DFT results

Formula  Case  Functional  Remark  Result
β-phase Si3N4(0001) with surface group densities of 6.0 nm⁻² (NH2) and 6.0 nm⁻² (NH)  reaction N-H* + WCl5 → N-WCl4* + HCl (first ligand exchange), 1.50 nm² slab cell  rev-vdW-DF2//r2SCAN+rVV10  r2SCAN+rVV10 missed its lab check on barriers; a lower path may exist  E_a from an intermediate 0.53 eV; energy of the transition state above the separated reactants -0.82 eV; reverse barrier from an intermediate 0.28 eV
bare anatase TiO2(101)  etch step COF2(g) → COF (on 1 O and 1 Ti) + F (on 1 Ti) (COF2 breaking its C-F bond), 1.16 nm² cell  HSE06-D3(BJ)//r2SCAN+rVV10  not checked against measurements; the path starts from an adduct; the saddle covers only a later part of the step  ΔE‡ relative to the adsorbed reactants 0.50 eV; ΔE_TS vs. isolated reactants -0.07 eV; overall barrier height (largest energy of any state relative to any preceding state) 0.50 eV